Q: What does r2SCAN molecular dynamics give for one impact of a neutral 50 eV Ar atom on Si(100)-(2×1), with one F on each dimer atom (incident at 75° from the normal, on a line that passes 0.63 Å from F 1.5 Å above the top and 1.83 Å from F 1.5 Å above the top, slab at 0 K, depths below the host's highest atom, negative above it) (remark: one trajectory, not a mean)?
A: The total kinetic energy of the slab atoms after 25.9 fs is 0.00 eV, the total kinetic energy of the slab atoms after 30.1 fs is 0.00 eV, the total kinetic energy of the slab atoms after 51.1 fs is 0.08 eV, the total kinetic energy of the slab atoms after 60 fs is 6.17 eV, the total kinetic energy of the slab atoms after 72.9 fs is 24.40 eV and the total kinetic energy of the slab atoms after 111.2 fs is 13.38 eV.

Task: estimate the r2SCAN molecular dynamics result for one impact of a neutral 50 eV Ar atom on bare α-quartz SiO2(0001) with a siloxane-bridged termination (incidence ⊥ surface, top-layer O 1.66 Å off the incident axis, another O 1.59 Å off it at depth 0.2 Å, slab T = 0 K, depth from the top host atom (+ below, − above)) (remark: the total energy wasn't well conserved; one trajectory, not a mean).
Answer: total kinetic energy of the slab atoms after 0.8 fs 0.00 eV, total kinetic energy of the slab atoms after 5 fs 0.00 eV, total kinetic energy of the slab atoms after 9.2 fs 0.01 eV, total kinetic energy of the slab atoms after 13.5 fs 0.33 eV, total kinetic energy of the slab atoms after 18.2 fs 2.78 eV and total kinetic energy of the slab atoms after 23.3 fs 7.01 eV